Relaxed structures from a DFT study of the N vacancy at the perfect basal screw dislocation in GaN (P63mc)

They can include metastable forms and reference structures, such as a clean host or a free molecule. Learned potentials proposed many of the starting structures, and made any amorphous part.

The defect in the dipole's cell (Ga288N287, charge -1), relaxed in r2SCAN:
575
Lattice="16.6421 -15.5336 1.5917 16.5744 15.5336 -1.592 0 0 12.7345" pbc="T T T"
N 23.264 7.46 -0.709
Ga 10.363 8.086 -0.607
N 21.409 4.908 -0.454
N 12.204 7.447 -0.463
Ga 21.428 8.096 -0.535
N 21.434 10.05 -0.501
Ga 12.201 10.676 -0.455
Ga 12.217 5.497 -0.417
N 17.735 7.462 -0.419
Ga 15.895 8.093 -0.399
N 15.898 10.043 -0.388
Ga 17.736 10.683 -0.392
N 15.899 4.866 -0.329
Ga 17.736 5.512 -0.35
N 17.732 12.633 -0.31
Ga 15.891 13.268 -0.272
N 12.203 2.259 -0.197
N 17.717 2.278 -0.186
Ga 15.888 2.915 -0.175
N 15.911 -0.319 0.102
Ga 17.738 0.327 0.051
Ga 23.071 0.438 0.1
Ga 12.242 0.314 0.164
N 3.861 2.277 0.22
Ga 29.72 2.899 0.238
Ga 15.93 -2.268 0.276
N 12.248 -2.92 0.377
Ga 21.446 -2.241 0.384
N 10.432 -0.326 0.368
N 25.976 2.26 0.37
Ga 10.415 -2.271 0.524
N 10.406 -5.497 0.648
Ga 7.609 2.904 0.569
N 7.611 4.853 0.621
Ga 26.046 5.482 0.631
Ga 23.319 -4.794 0.701
N 23.315 -2.807 0.73
Ga 6.701 -4.849 0.931
Ga 24.181 2.925 0.914
N 24.209 4.88 0.925
Ga 24.201 8.081 0.868
N 27.008 -5.498 0.978
N 6.69 -2.892 0.961
Ga 9.441 5.49 0.972
N 9.429 7.441 0.969
Ga 26.988 -2.248 1.136
N 20.498 7.47 1.073
Ga 13.134 8.085 1.134
N 13.139 10.031 1.133
Ga 20.504 10.68 1.11
Ga 4.854 -2.271 1.178
N 9.392 2.245 1.24
N 13.145 4.856 1.195
N 18.66 4.876 1.244
Ga 20.499 5.519 1.151
N 14.975 7.451 1.192
Ga 18.66 8.097 1.167
N 18.662 10.048 1.189
Ga 14.974 10.677 1.208
N 28.832 -2.91 1.255
Ga 6.644 0.351 1.324
N 20.474 2.283 1.296
Ga 14.981 5.501 1.253
N 14.975 12.625 1.304
Ga 18.657 13.269 1.289
N 4.839 -0.319 1.401
N 26.887 -0.32 1.377
N 14.968 2.269 1.435
Ga 13.136 2.908 1.385
Ga 18.651 2.923 1.381
N 32.534 -0.317 1.491
Ga 1.143 0.33 1.502
Ga 28.745 0.306 1.504
Ga 20.484 0.331 1.609
N 18.657 -0.315 1.667
Ga 15.001 0.32 1.684
N 14.989 -13.263 1.754
Ga 18.679 -12.609 1.77
N 13.176 -0.325 1.772
N 28.777 2.255 1.817
N 18.699 -10.659 1.924
Ga 15.005 -10.036 1.936
N 15.01 -2.911 1.888
Ga 13.173 -2.275 1.941
Ga 18.694 -2.261 1.878
Ga 4.794 2.929 1.851
N 13.171 -10.681 2.006
Ga 20.535 -10.014 2.008
N 15.007 -8.084 1.997
Ga 18.697 -7.434 2.011
N 18.702 -5.486 1.991
Ga 15.01 -4.861 1.986
N 20.531 -2.894 1.99
Ga 9.447 0.315 1.952
N 6.59 2.242 2.033
Ga 26.928 2.85 1.998
N 20.537 -8.065 2.1
Ga 13.164 -7.455 2.066
N 13.172 -5.503 2.071
Ga 20.543 -4.839 2.069
N 9.466 -8.091 2.232
N 9.463 -2.908 2.158
N 26.972 4.821 2.19
Ga 6.663 5.493 2.204
Ga 24.235 -7.437 2.321
N 24.244 -5.481 2.304
Ga 9.472 -4.86 2.253
Ga 24.282 -2.21 2.412
N 7.634 -5.493 2.499
Ga 7.641 -2.258 2.543
Ga 23.332 0.324 2.478
Ga 23.28 5.478 2.549
N 23.269 7.442 2.48
Ga 26.084 -4.861 2.567
N 23.265 2.315 2.611
N 10.386 4.847 2.602
Ga 10.37 8.072 2.576
N 26.087 -2.916 2.706
N 21.432 4.874 2.731
N 12.211 7.441 2.72
Ga 21.435 8.09 2.651
N 21.436 10.046 2.684
Ga 12.22 10.659 2.728
N 3.92 -2.9 2.769
N 7.69 -0.314 2.759
Ga 10.377 2.903 2.829
Ga 21.435 2.914 2.841
Ga 12.22 5.493 2.766
Ga 17.742 5.506 2.835
N 17.738 7.457 2.765
Ga 15.898 8.089 2.785
N 15.901 10.039 2.796
Ga 17.738 10.681 2.792
Ga 29.775 -2.269 2.865
N 15.904 4.863 2.855
N 17.736 12.632 2.874
Ga 15.895 13.267 2.911
N 29.776 -0.323 3.038
Ga 3.9 0.34 3.042
N 12.203 2.258 2.986
N 17.731 2.277 2.998
Ga 15.899 2.913 3.009
N 2.077 -0.314 3.065
Ga 31.597 0.323 3.095
N 21.53 -0.303 3.192
Ga 25.891 0.232 3.222
Ga 17.768 0.329 3.246
N 17.754 -13.257 3.338
N 15.934 -0.317 3.291
Ga 12.242 0.313 3.349
Ga 15.918 -12.619 3.355
N 3.86 2.276 3.402
Ga 29.723 2.905 3.409
N 15.936 -10.669 3.513
Ga 17.771 -10.024 3.52
N 17.772 -2.9 3.483
Ga 15.936 -2.267 3.462
N 21.463 -10.655 3.601
Ga 12.229 -10.054 3.617
N 17.773 -8.074 3.596
Ga 15.931 -7.444 3.586
N 15.937 -5.494 3.579
Ga 17.777 -4.849 3.572
N 12.246 -2.922 3.56
Ga 21.496 -2.235 3.569
N 10.431 -0.327 3.552
N 26.003 2.221 3.627
N 12.234 -8.096 3.663
Ga 21.468 -7.434 3.709
N 21.477 -5.485 3.679
Ga 12.244 -4.87 3.666
Ga 10.414 -2.272 3.707
Ga 10.395 -7.459 3.813
N 10.404 -5.503 3.832
Ga 7.608 2.902 3.752
N 7.611 4.851 3.805
Ga 26.04 5.465 3.819
N 23.303 -8.089 3.889
Ga 23.316 -4.841 3.884
N 23.306 -2.891 3.922
Ga 6.701 -4.851 4.114
N 6.689 -2.894 4.145
N 24.211 4.828 4.131
Ga 24.203 8.078 4.052
N 27.025 -5.518 4.158
Ga 24.201 2.839 4.174
Ga 9.443 5.484 4.156
N 9.435 7.433 4.155
Ga 20.51 5.505 4.329
N 20.502 7.459 4.254
Ga 13.137 8.077 4.321
Ga 18.664 8.092 4.35
N 13.145 10.022 4.324
Ga 20.505 10.678 4.293
N 28.887 -2.937 4.438
Ga 4.853 -2.272 4.362
Ga 27.06 -2.281 4.351
N 9.391 2.244 4.422
N 13.147 4.853 4.379
N 18.669 4.869 4.428
Ga 14.983 5.498 4.435
N 14.978 7.447 4.376
N 18.664 10.044 4.373
Ga 14.979 10.673 4.394
Ga 6.643 0.35 4.508
N 20.504 2.279 4.478
N 14.989 12.62 4.492
Ga 18.657 13.268 4.474
N 27.131 -0.36 4.588
N 4.837 -0.319 4.584
N 14.97 2.268 4.614
Ga 13.137 2.907 4.567
Ga 18.671 2.914 4.56
N 32.537 -0.316 4.669
Ga 1.147 0.329 4.683
Ga 28.89 0.32 4.674
N 18.745 -0.305 4.837
Ga 20.61 0.34 4.773
N 14.993 -13.262 4.931
Ga 15.006 0.319 4.864
Ga 18.677 -12.611 4.95
N 13.18 -0.326 4.953
N 28.823 2.266 5.007
Ga 4.793 2.927 5.034
N 18.698 -10.661 5.105
Ga 15.006 -10.034 5.115
N 15.01 -2.911 5.069
Ga 13.174 -2.276 5.123
Ga 18.716 -2.255 5.057
Ga 9.444 0.315 5.134
N 13.172 -10.678 5.184
Ga 20.534 -10.018 5.191
N 15.008 -8.083 5.178
Ga 13.164 -7.456 5.245
Ga 18.698 -7.434 5.193
N 18.705 -5.485 5.173
Ga 15.011 -4.861 5.167
Ga 20.547 -4.841 5.248
N 20.547 -2.89 5.164
N 6.589 2.242 5.217
Ga 26.978 2.882 5.194
N 20.536 -8.072 5.284
N 13.173 -5.504 5.252
N 9.462 -2.909 5.341
N 9.464 -8.103 5.418
Ga 9.472 -4.861 5.435
N 24.557 -0.408 5.448
N 26.991 4.84 5.377
Ga 6.662 5.489 5.389
Ga 24.239 -7.453 5.506
N 24.254 -5.505 5.488
Ga 24.319 -2.268 5.539
N 7.634 -5.496 5.683
Ga 7.64 -2.259 5.726
Ga 23.281 5.476 5.729
N 23.27 7.439 5.664
Ga 26.102 -4.89 5.751
N 10.386 4.844 5.787
Ga 10.371 8.067 5.766
Ga 21.435 8.087 5.832
N 26.129 -2.971 5.884
N 7.688 -0.314 5.942
N 23.219 2.252 5.865
N 21.431 4.877 5.922
Ga 12.22 5.49 5.949
N 12.212 7.437 5.905
N 17.738 7.456 5.947
N 21.436 10.043 5.867
Ga 12.219 10.657 5.914
N 3.921 -2.901 5.954
Ga 10.376 2.902 6.012
Ga 21.418 2.925 6.047
N 15.905 4.861 6.038
Ga 17.743 5.504 6.014
Ga 15.899 8.088 5.969
N 15.902 10.038 5.983
Ga 17.739 10.68 5.976
Ga 29.793 -2.274 6.058
N 17.738 12.63 6.06
Ga 15.899 13.266 6.101
Ga 3.9 0.34 6.226
Ga 26.138 0.263 6.231
N 12.202 2.258 6.167
N 17.734 2.274 6.171
Ga 15.901 2.91 6.187
N 2.077 -0.315 6.25
N 29.819 -0.327 6.251
Ga 31.628 0.324 6.293
Ga 17.79 0.326 6.406
N 17.757 -13.258 6.52
Ga 15.921 -12.618 6.535
N 15.948 -0.317 6.462
N 21.474 -0.321 6.464
Ga 12.239 0.313 6.528
Ga 23.266 0.363 6.474
Ga 15.94 -2.267 6.64
N 3.861 2.276 6.587
Ga 29.75 2.912 6.6
N 15.937 -10.668 6.694
Ga 17.772 -10.024 6.702
N 12.245 -2.923 6.741
N 17.778 -2.899 6.657
N 10.429 -0.327 6.733
N 21.463 -10.657 6.785
Ga 12.245 -10.044 6.8
N 12.239 -8.089 6.847
N 17.774 -8.075 6.778
Ga 15.933 -7.443 6.768
N 15.939 -5.493 6.76
Ga 12.244 -4.871 6.848
Ga 17.779 -4.849 6.752
Ga 21.493 -2.27 6.759
N 26.033 2.233 6.794
Ga 21.467 -7.439 6.891
N 21.474 -5.491 6.861
Ga 10.414 -2.272 6.889
Ga 7.608 2.902 6.937
Ga 10.397 -7.46 6.993
N 10.405 -5.503 7.014
N 7.611 4.85 6.991
Ga 26.051 5.481 7.001
N 23.303 -8.094 7.075
Ga 23.317 -4.854 7.06
N 23.307 -2.916 7.07
Ga 24.203 8.084 7.233
Ga 6.701 -4.85 7.297
N 6.689 -2.894 7.329
N 24.22 4.845 7.315
Ga 9.443 5.483 7.342
N 9.432 7.431 7.342
N 27.027 -5.526 7.358
Ga 24.227 2.882 7.362
N 20.499 7.464 7.437
Ga 4.853 -2.271 7.546
Ga 27.048 -2.291 7.517
Ga 20.5 5.512 7.513
Ga 13.135 8.081 7.506
Ga 18.66 8.095 7.532
N 13.141 10.026 7.512
Ga 20.504 10.68 7.476
N 28.882 -2.935 7.624
N 9.392 2.244 7.607
N 13.144 4.854 7.563
N 18.661 4.873 7.612
Ga 14.98 5.499 7.617
N 14.975 7.449 7.559
N 18.663 10.046 7.558
Ga 14.975 10.674 7.578
Ga 6.642 0.35 7.692
N 20.473 2.278 7.672
Ga 13.134 2.907 7.748
Ga 18.649 2.92 7.746
N 14.981 12.622 7.678
Ga 18.657 13.269 7.661
N 27.119 -0.358 7.768
N 4.836 -0.319 7.769
N 14.966 2.267 7.791
N 32.548 -0.318 7.87
Ga 1.154 0.33 7.874
Ga 28.893 0.316 7.869
N 18.695 -0.312 8.031
Ga 15 0.318 8.032
Ga 20.527 0.34 8.007
N 15.013 -13.26 8.12
Ga 18.678 -12.611 8.134
N 13.174 -0.326 8.13
N 15.01 -2.912 8.247
Ga 18.701 -2.263 8.241
N 28.832 2.267 8.188
Ga 4.793 2.929 8.22
N 18.697 -10.661 8.289
Ga 15.015 -10.031 8.3
Ga 15.012 -4.861 8.349
N 20.534 -2.898 8.35
Ga 13.173 -2.276 8.303
Ga 9.445 0.315 8.318
N 13.182 -10.672 8.37
Ga 20.534 -10.019 8.375
N 15.011 -8.08 8.361
Ga 13.168 -7.452 8.429
Ga 18.697 -7.437 8.376
N 13.174 -5.501 8.435
N 18.701 -5.488 8.355
Ga 20.543 -4.848 8.432
N 6.589 2.242 8.402
Ga 26.993 2.9 8.363
N 20.536 -8.073 8.469
N 9.463 -2.907 8.524
N 24.364 -0.327 8.466
N 9.466 -8.093 8.601
Ga 9.473 -4.859 8.617
N 26.999 4.854 8.558
Ga 6.663 5.493 8.574
Ga 24.238 -7.451 8.692
N 24.248 -5.504 8.674
Ga 24.266 -2.242 8.665
N 23.267 7.454 8.843
N 7.635 -5.491 8.865
Ga 26.085 -4.867 8.929
Ga 7.641 -2.258 8.909
Ga 23.271 5.497 8.907
Ga 10.365 8.08 8.948
N 23.197 2.259 9.038
N 10.385 4.846 8.973
Ga 21.431 8.096 9.014
N 3.921 -2.9 9.138
N 26.082 -2.93 9.053
N 7.689 -0.314 9.125
N 21.424 4.887 9.104
Ga 12.218 5.495 9.134
N 12.206 7.444 9.089
N 17.734 7.461 9.13
N 21.435 10.049 9.05
Ga 12.206 10.668 9.096
Ga 29.783 -2.273 9.245
Ga 10.377 2.903 9.197
Ga 21.4 2.933 9.229
N 15.896 4.865 9.221
Ga 17.732 5.51 9.196
Ga 15.894 8.092 9.152
N 15.898 10.041 9.168
Ga 17.735 10.682 9.16
N 17.731 12.633 9.245
Ga 26.05 0.299 9.314
Ga 15.89 13.268 9.287
N 2.078 -0.315 9.442
N 29.806 -0.327 9.447
Ga 3.9 0.341 9.414
N 12.204 2.258 9.352
N 17.709 2.277 9.352
Ga 15.882 2.915 9.37
Ga 31.618 0.324 9.484
N 15.907 -0.321 9.641
Ga 17.731 0.328 9.583
N 17.763 -13.257 9.708
Ga 15.929 -12.617 9.725
N 21.431 -0.314 9.655
Ga 12.242 0.313 9.711
N 17.766 -2.908 9.839
Ga 15.93 -2.27 9.823
Ga 23.236 0.369 9.77
N 3.861 2.277 9.773
Ga 29.748 2.912 9.787
N 15.94 -10.667 9.881
Ga 17.775 -10.024 9.887
N 15.935 -5.494 9.945
Ga 17.775 -4.854 9.936
N 12.247 -2.92 9.925
Ga 21.464 -2.262 9.947
N 10.431 -0.326 9.916
N 26.003 2.255 9.94
N 21.463 -10.655 9.97
Ga 12.253 -10.036 9.984
N 12.243 -8.083 10.03
N 17.774 -8.075 9.963
Ga 15.933 -7.443 9.953
N 21.472 -5.492 10.044
Ga 12.247 -4.868 10.032
Ga 21.467 -7.438 10.075
Ga 10.415 -2.271 10.073
Ga 7.609 2.904 10.121
Ga 10.401 -7.451 10.176
N 10.406 -5.497 10.197
Ga 23.309 -4.837 10.236
N 23.29 -2.892 10.235
N 7.611 4.853 10.174
Ga 26.053 5.498 10.179
N 23.303 -8.089 10.262
Ga 24.202 8.089 10.416
N 27.012 -5.507 10.536
Ga 6.701 -4.847 10.48
N 6.69 -2.891 10.512
Ga 24.201 2.934 10.509
N 24.219 4.884 10.484
Ga 9.441 5.491 10.524
N 9.426 7.443 10.523
N 20.495 7.474 10.618
Ga 4.854 -2.27 10.729
Ga 27.015 -2.263 10.685
N 13.143 4.856 10.747
Ga 20.488 5.525 10.692
N 14.972 7.453 10.744
Ga 13.131 8.088 10.689
Ga 18.656 8.099 10.716
N 13.133 10.035 10.693
N 18.662 10.05 10.74
Ga 20.503 10.682 10.66
N 28.851 -2.921 10.804
N 9.393 2.244 10.791
N 20.435 2.287 10.842
N 18.65 4.881 10.792
Ga 14.977 5.503 10.803
Ga 14.968 10.679 10.762
Ga 18.657 13.269 10.842
N 27.031 -0.324 10.898
Ga 6.644 0.351 10.875
Ga 13.133 2.909 10.935
Ga 18.622 2.93 10.924
N 14.962 12.628 10.86
N 4.839 -0.319 10.953
Ga 28.834 0.318 11.04
N 14.965 2.269 10.982
N 32.531 -0.317 11.063
Ga 1.142 0.33 11.062
N 18.614 -0.321 11.194
Ga 14.995 0.319 11.225
Ga 20.424 0.343 11.154
N 15.011 -13.26 11.305
Ga 18.679 -12.609 11.323
N 13.171 -0.326 11.318
N 15.009 -2.911 11.435
Ga 18.687 -2.265 11.423
N 28.807 2.268 11.364
Ga 4.795 2.93 11.403
N 18.699 -10.659 11.476
Ga 15.015 -10.032 11.486
N 15.011 -8.081 11.547
N 18.697 -5.491 11.541
Ga 15.011 -4.861 11.535
N 20.52 -2.915 11.53
Ga 13.172 -2.275 11.49
N 24.27 -0.289 11.548
Ga 9.447 0.315 11.502
Ga 26.969 2.904 11.526
N 13.182 -10.672 11.555
Ga 20.535 -10.014 11.562
Ga 13.169 -7.451 11.615
Ga 18.695 -7.438 11.562
N 13.173 -5.5 11.62
Ga 20.539 -4.853 11.615
N 6.59 2.243 11.585
N 20.537 -8.066 11.657
N 9.465 -2.906 11.708
N 26.99 4.855 11.735
N 9.467 -8.08 11.782
Ga 9.474 -4.858 11.802
Ga 24.237 -2.212 11.835
Ga 6.663 5.496 11.756
Ga 24.233 -7.432 11.877
N 24.235 -5.474 11.862
N 7.635 -5.487 12.049
Ga 26.075 -4.845 12.109
Ga 7.642 -2.257 12.093
N 23.167 2.34 12.133
Ga 23.263 5.503 12.088
N 26.056 -2.902 12.228
N 10.385 4.848 12.154
N 3.921 -2.899 12.32
N 7.691 -0.313 12.309
Ga 29.759 -2.266 12.426
Ga 10.376 2.905 12.381
Ga 21.372 2.96 12.382
Ga 25.978 0.331 12.474
N 2.079 -0.314 12.621
N 29.742 -0.32 12.631
Ga 3.901 0.341 12.595
N 21.278 -0.337 12.732
Ga 31.576 0.321 12.67
N 17.757 -13.256 12.894
Ga 15.921 -12.62 12.914
N 17.766 -2.904 13.03
N 15.937 -10.669 13.068
Ga 17.772 -10.024 13.073
N 17.772 -8.075 13.149
Ga 15.931 -7.444 13.139
N 15.935 -5.494 13.131
Ga 17.775 -4.852 13.122
N 21.464 -10.654 13.154
Ga 12.247 -10.041 13.168
N 12.241 -8.086 13.214
N 21.484 -5.468 13.233
Ga 12.246 -4.869 13.218
Ga 21.472 -7.423 13.261
N 23.303 -8.085 13.443
Ga 10.399 -7.452 13.363
